First-principles data

When Pb(Y) in Cu2O2ScSe2Y (P4mm, tetragonal) (sublattice concentration 1/4) is calculated with HSE06, the theoretical widest band gap in the vicinity of the Fermi level is 2.058 eV and the theoretical ε(lowest unoccupied) − ε(highest occupied) is 0.000 eV.
We ran optPBE-vdW on AgO2Rb (Cmcm, orthorhombic) and found that its bulk modulus K is 30 GPa.
We ran PBEsol on the (110) Al2FeRh surface (P4/mmm, tetragonal) (film 8.2 angstroms in thickness) and found that its density of electronic states g(E) within roughly 0.2 eV on either side of the Fermi level is 0.821 states/eV per atom, its spin polarisation near the Fermi level is -59.90 % and its largest atomic spin magnetic moment is 1.931 μ_B.
We ran WC on In3Au4Sb3Bi2 (Cm) and found that its density of electronic states g(E) within roughly 0.4 eV on either side of the Fermi level is 0.372 states/eV per atom.
When Ba(i)^{0} in Ba2N2Zn (I4/mmm, tetragonal) (25-atom simulation cell, with respect to the elemental phases) is calculated with PBEsol, the ΔEf is 2.31 eV.
We ran r2SCAN+D3(BJ) on Al(Mg) in CaCuMg (Pbcm, orthorhombic) (sublattice concentration 1/8) and found that its ΔE_sub is -0.54 eV.
We ran r²SCAN on the (010) O6PbSnSr2 surface (P2_1/c, monoclinic) (film 8.8 angstroms in thickness) and found that its theoretical band-gap energy is 1.25 eV.
In experiments on InAs (F-43m), the ionisation energy is 5.42 eV. When the (001) indium arsenide surface (P4_2/mnm, tetragonal) (film 8.6 angstroms in thickness) is calculated with PBEsol, the E_vac − E_VBM is 5.09 eV.
When Sb substituting for Sn (12-fold site) in Mn3Sn2Se2 (R-3m) (1 in 8) is calculated with PBEsol+DMFT, the max. long-lived d moment (PM state) is 2.252 μ_B and the largest instantaneous d-shell magnetic moment is 2.781 μ_B.
When AlCaPdSi2 (I-4m2, tetragonal) is calculated with TM, the density of electronic states g(E) within roughly 0.4 eV on either side of the Fermi level is 0.215 states/eV per atom.
When Ge3Ir4Pb (Pm, monoclinic) is calculated with r²SCAN, the volume per atom is 17.3 A^3/atom.
When the (100) NbRu3 surface (I4/mmm, tetragonal) (film 7.7 angstroms in thickness) is calculated with r²SCAN, the work function Φ is 4.37 eV.